Computed values

A Co substitutional on Ga in monoclinic IGZO (InGaZnO4) (space group P2/m, No. 10) (Ga and Zn ordered in rows, charge 0, spin 2, about Cs symmetry, nucleus: Ga with 5 O at 1.88 to 2.10 Å, 3.08 Å from the atom with the most spin) was studied in r²SCAN on HSE06 geometries, where its ⁶⁹Ga quadrupole coupling constant equals 5.57 MHz and its Voronoi atomic spin population ρ equals -0.002 electrons.
Within transition-state theory on optB88-vdW//r²SCAN+rVV10, triethylaluminium adsorbed on a full inhibitor layer of (dimethylamino)trimethylsilane (bound by SiMe3(NMe2) + H* → SiC3H9* + C2H7N; 2.8 per nm²), less one molecule per cell, on a-SiO2 (4.1 OH/nm²) (at a gas pressure of 10 Pa, in a 1.45 nm² simulation cell) (remark: not checked against measurements; one patch of a glass that a learned potential made; the slab has a lower form; with estimated vibrations) is found to have a log10(equilibrium coverage) of the molecularly adsorbed species at 250 °C, as a fraction of sites and with reactions neglected of -4.0.